Simulation summary

bcc Mo Σ3 (112)[1-10] symmetric tilt grain boundary containing Rh solute, Mo substitutional site, 1.4 Å off the boundary plane, 1 solute/0.73 nm² by r2SCAN (remark: this method missed its lab check) => segregation energy ΔE_seg from a bulk Mo substitutional site (negative if bound) -0.55 eV